Simulation summary

Task: estimate the rev-vdW-DF2 result for Co(CO)3* → Co(CO)2* + CO* on Si/CoSi2(111) (Si-terminated substrate, 16.1 added Si/nm²) (slab cell with a surface area of 1.12 nm²).
Answer: cobalt-carbon distance in the activated complex (bond being broken) 2.42 Å, ν_imag of the transition state (magnitude, slab frozen) 144 cm⁻¹, Bader charge on the adsorbate in the transition state (net) -0.88 e and ΔZPE‡ (forward) -0.01 eV

Q: What does rev-vdW-DF2 give for the reaction Co(EtCp)2* + H* → Co(EtCp)* + EtCpH* on Al/Co-terminated CoAl(110) (EtCpH: 1-ethylcyclopentadiene) (remark: DFT didn't follow the whole path)?
A: The cobalt-carbon distance in the activated complex (bond being broken) is 2.04 Å, the dTS(C-H), forming bond is 3.17 Å, the ν_imag of the transition state (magnitude, slab frozen) is 42 cm⁻¹, the Bader charge on the adsorbate in the transition state (net) is -0.98 e and the ΔZPE‡ (forward) is -0.06 eV.

Q: What does rev-vdW-DF2 give for Co(CO)2(NO)* dissociation into Co(CO)(NO)* and CO* on the Co/Si-terminated CoSi(100) surface?
A: The cobalt-carbon distance in the activated complex (bond being broken) is 2.35 Å, the ν_imag of the transition state (magnitude, slab frozen) is 104 cm⁻¹, the Bader charge on the adsorbate in the transition state (net) is -0.59 e and the ΔZPE‡ (forward) is -0.01 eV.